DFT results

When the reaction [C6H4N3]* + RuO4 → [C6H4N3]O2RuO2* at a full inhibitor layer of benzotriazole (bound by benzotriazole + OH* → C6H4N3* + H2O; 2.1 per nm²) on a-SiO2 (4.1 OH/nm²) (lateral cell area 1.45 nm², under 10 Pa of gas) is calculated with transition-state theory on HSE06-D3(BJ)//r2SCAN+rVV10 (remark: not checked against measurements; one patch of a glass that a learned potential made; the slab has a lower form; with estimated vibrations), the Arrhenius activation energy of the reaction from the adsorbed state (250 °C) is 0.69 eV, the log10 of the rate constant of the reaction from the adsorbed state in s⁻¹ (250 °C) is 5.4, the log10 of the reverse rate constant in s⁻¹ (250 °C) is -4.2 and the log10 of the forward rate per site in s⁻¹, ignoring the reverse reaction (250 °C) is -0.2.